Within ωB97M-V/SMD//B3LYP-D4 with no outer waters, Al(C2O4)(H2O)4⁺ (aq) (octahedral, singlet, ligand bound by 2 carboxyl O; ligand, in any protonation state: oxalate) is found to have an Al charge in Knizia's intrinsic atomic orbital scheme of 1.54 e, an intrinsic atomic orbital charge on the oxalate ligand of -1.43 e, an IAO charge per coordinated H2O (avg.) of 0.22 e and a highest IAO charge on any H atom of 0.460 e.
Within ωB97M-V/SMD//B3LYP-D4 with no outer waters, Al(C6H5O7)(OH)(H2O)2⁻ (aq) (octahedral, singlet, ligand bound by 1 alcohol OH and 2 carboxyl O, protonated at coordinated alcohol O; ligand, in any protonation state: citrate) is found to have an Al charge in Knizia's intrinsic atomic orbital scheme of 1.45 e, an intrinsic atomic orbital charge on the citrate ligand of -2.21 e, an IAO charge per coordinated H2O (avg.) of 0.19 e, a q_IAO(OH ligand) of -0.63 e and a highest IAO charge on any H atom of 0.447 e.
aqueous [Al(NO3)(H2O)5]²⁺ (octahedral, singlet, ligand bound by 1 O; ligand, in any protonation state: nitrate) was studied in ωB97M-V/SMD//B3LYP-D4 with no outer waters, where its Al charge in Knizia's intrinsic atomic orbital scheme equals 1.55 e, its net charge on the NO3 ligand from IAO population analysis equals -0.66 e, its IAO charge per coordinated H2O (avg.) equals 0.22 e and its highest IAO charge on any H atom equals 0.462 e.